Calculated properties

Calculations on a two-dimensional structure of BiSb<sub>3</sub>SeS<sub>3</sub>Te<sub>2</sub> with PET-OMat-S (machine-learned potential) yield a mixing enthalpy ΔH<sub>mix</sub> with respect to BiSb<sub>3</sub>Se<sub>4</sub>Te<sub>2</sub> and BiSb<sub>3</sub>S<sub>4</sub>Te<sub>2</sub> in the same 2D structure of 0.133 meV/atom.